| formula | symmetry | case | functional | remark | result |
|---|---|---|---|---|---|
| hexagonal IrPd | P-6m2 | - | r²SCAN | - | Debye temperature ΘD from the average sound velocity 294.3 K |
| tetragonal TaCu3 | P4/mmm | - | vdW-DF-cx | doubtful: it includes the strain energy of another functional's geometry | formation energy from the elements 0.4 eV per atom |
| gamma′-tetranickel nitride | - | - | OFR2 | - | net magnetization 0.3 Bohr magnetons per atom |
| B2Al3P2As3 | R3m | - | r²SCAN | - | electron band mass 0.27 m_0 |
| tetragonal Ir4PdPt3 | I4/mmm | - | r²SCAN | - | density 20.67 g/cc; mean nearest-neighbour distance 2.742 Å; lattice parameter a 5.516 Å; unit-cell edge length c 7.711 Å; mean distance between the iridium site and the 12 closest atoms 2.748 Å |
| ceria (CeO2) | Fm-3m | -0.8% biaxial strain in the (001) plane | optB88-vdW | - | strain energy per atom 1.810 meV/atom; half-trace of the in-plane stress tensor (compression negative) -2.636 GPa |
| tetragonal Sc2TiAlN | P4/mmm | - | DFT-LDA | - | electronic density of states near the Fermi level (within about 0.2 eV) 0.618 states/eV per atom |
| trigonal BaAg2S2 | P-3m1 | - | DFT-LDA | doubtful: it includes the strain energy of another functional's geometry | formation energy from the elements -1.0 eV per atom |
| orthorhombic Al4GaP4As | Imm2 | - | PET-OMat-S (machine-learned potential) | - | G_Hill 45.91 GPa; VRH Young's modulus 115.0 GPa; Poisson's ratio νH in the Hill approximation 0.253; calculated Vickers hardness (empirical relation) 6.933 GPa; longitudinal wave velocity of the polycrystalline aggregate 6.891 km/s; transverse sound velocity vt of the polycrystalline aggregate 3.963 km/s |
| rhombohedral Mg2Ga2O5 | R3m | - | GGA-PBEsol | doubtful | directional harmonic mean hole mass ⟨1/mh*⟩⁻¹ 3.026 m_0 |
| tetragonal GdAsO4 (gadolinium arsenate) | I41/amd | +2.25% shear strain between [110] and [001] | GGA-PBEsol | - | mean nearest-neighbour distance 1.801 Å; minimum first-shell coordination distance d_min of Gd 2.317 Å; maximum first-shell Gd–neighbour separation r_max 2.443 Å |
| hexagonal Sc2ZrZn6 | P6/mmm | - | MACE-MPA-0 (machine-learned potential) | - | elastic tensor component C44 46.89 GPa; Poisson's ratio νH in the Hill approximation 0.224; longitudinal wave velocity of the polycrystalline aggregate 4.926 km/s; transverse sound velocity vt of the polycrystalline aggregate 2.938 km/s; Debye temperature ΘD from the average sound velocity 373.6 K |